First-principles data

* orthorhombic Pd3Pt9Al4 (Amm2): WC DOS near EF (about ±0.4 eV) 0.570 states/eV per atom
* cubic ScMnFe4 (F-43m), Ru incorporated on the Fe sublattice (RuFe), 1 in 16: DFT-r2SCAN DOS near EF (about ±0.4 eV) 1.014 states/eV per atom, spin polarisation near the Fermi level -42.83 %, total spin moment ms of the cell 48.46 μB, largest atomic spin magnetic moment 3.834 μB
* orthorhombic Cu2Zn3 (Fdd2): DFT-PBEsol DOS near EF (about ±0.4 eV) 0.208 states/eV per atom
* orthorhombic La2In (Pnma): r²SCAN+SOC DOS near EF (about ±0.4 eV) 1.069 states/eV per atom
* CaIrO3 (P6322): DFT-PBEsol DOS near EF (about ±0.4 eV) 0.458 states/eV per atom
* monoclinic BaSrGe3 (C2/c), Bi incorporated on the Ge sublattice (BiGe) (site 2 of 3), 1 in 18: DFT-HSE06 DOS near EF (about ±0.4 eV) 0.328 states/eV per atom
* Rb4CaCdSn2 (C2/m): DFT-PBEsol DOS near EF (about ±0.4 eV) 0.432 states/eV per atom, mixing energy relative to Rb2CdSn and Rb2CaSn in the Cmcm structure -23.30 meV/atom
* RhNiAuIn (F-43m), neutral Ni vacancy, 32-atom cell: DFT-PBEsol DOS near EF (about ±0.4 eV) 0.649 states/eV per atom
* TiPt2S2Se4 (P-3m1), I substituting for Se (site 1 of 2), 1 in 16: optB88-vdW DOS near EF (about ±0.4 eV) 0.449 states/eV per atom
* monoclinic Sc6PtSe5 (C2/m): DFT-PBEsol DOS near EF (about ±0.4 eV) 0.475 states/eV per atom
* hexagonal Zr6FeAs2 (P-62m), Sn incorporated on the As sublattice (SnAs), 1 in 6: DFT-PBEsol DOS near EF (about ±0.4 eV) 0.921 states/eV per atom
* TaW8Mo3 (C2/m): DFT-HSE06 DOS near EF (about ±0.4 eV) 0.352 states/eV per atom
* D0c Pt3Al, Ni incorporated on the Al sublattice (NiAl), 12.5% Ni: DFT-r2SCAN DOS near EF (about ±0.4 eV) 0.770 states/eV per atom
* tetragonal Pd3Al (P4/mbm), Zn incorporated on the Pd sublattice (ZnPd) (site 1 of 3), 1 in 24: DFT-PBEsol DOS near EF (about ±0.4 eV) 0.527 states/eV per atom
* orthorhombic HfNiSb (Pmma): HSEsol (remark: doubtful: the average over energy may be far from the value at the Fermi level itself, and can even change the other way) DOS near EF (about ±0.4 eV) 0.442 states/eV per atom
* monoclinic Nb4Se3S5 (Cm): HSE12 DOS near EF (about ±0.4 eV) 0.396 states/eV per atom
* Ni5GeSi (P4/mmm), Ga substituting for Ge, 1 in 4: DFT-PBEsol DOS near EF (about ±0.4 eV) 0.636 states/eV per atom
* hexagonal CaHfCu4Al2 (P-6m2), neutral antisite Ca on the Hf sublattice (CaHf), 32-atom cell: HISS DOS near EF (about ±0.4 eV) 0.328 states/eV per atom
* TiNbCu (P4/nmm): r²SCAN+D3(BJ) DOS near EF (about ±0.4 eV) 0.818 states/eV per atom
* Zr4Ni7Ge6 (Im-3m), neutral Zr-on-Ni antisite (4-fold site), 34-atom cell: DFT-HSE06 DOS near EF (about ±0.4 eV) 0.548 states/eV per atom
* orthorhombic TiCoPtCu (Pmmm): HISS DOS near EF (about ±0.4 eV) 0.210 states/eV per atom
* tetragonal Ba2ZrFeO6 (I4/mmm): DFT-PBEsol DOS near EF (about ±0.4 eV) 0.324 states/eV per atom, spin polarisation near the Fermi level -95.30 %, largest atomic spin magnetic moment 1.619 μB
* rhombohedral PtCoO2 (R-3m), Au incorporated on the Pt sublattice (AuPt), 1 in 7: DFT-PBEsol (remark: doubtful: the average over energy may be far from the value at the Fermi level itself, and can even change the other way) DOS near EF (about ±0.4 eV) 0.281 states/eV per atom
* monoclinic Pd3Au2AgSn6 (C2/m), Cd incorporated on the Sn sublattice (CdSn) (next to 2 Ag, 1 Au and 3 Pd), 1 in 18: MS-B86bl DOS near EF (about ±0.4 eV) 0.364 states/eV per atom
* Co2Se3 (R-3c): DFT-HSE06 DOS near EF (about ±0.4 eV) 0.232 states/eV per atom
* Zr2TiSn (P4/mmm): DFT-HSE06 DOS near EF (about ±0.4 eV) 0.897 states/eV per atom
* monoclinic La2Ru2Zn (C2/m), neutral antisite La on the Ru sublattice (LaRu), 30-atom cell: DFT-HSE06 DOS near EF (about ±0.4 eV) 0.530 states/eV per atom
* orthorhombic Pt3Sn2 (Cmcm), neutral H interstitial (H_i), 30-atom cell: rMS-RPBEl DOS near EF (about ±0.4 eV) 0.368 states/eV per atom
* Pd3Au2In2 (R-3m): DFT-PBEsol DOS near EF (about ±0.4 eV) 0.342 states/eV per atom
* tetragonal ScZrTiAl (P4/nmm): DFT-HSE06 DOS near EF (about ±0.4 eV) 0.723 states/eV per atom
* tetragonal Hf4AlP (P4/mcc), Ti incorporated on the Hf sublattice (TiHf), 1 in 16: DFT-PBEsol DOS near EF (about ±0.4 eV) 0.638 states/eV per atom
* In4GaAlSb6 (C2): TM DOS near EF (about ±0.4 eV) 0.405 states/eV per atom